Compound & Symmetry & Functional & Energy of mixing from SrCuInS3 and SrCuInSe3 in the Cmcm structure [meV/atom] \\
\hline
Sr$_{2}$Cu$_{2}$In$_{2}$Se$_{3}$S$_{3}$ & Cm & GGA-PBEsol & 4.962 \\
Sr$_{2}$Cu$_{2}$In$_{2}$Se$_{5}$S & Cm & GGA-PBEsol & 5.739 \\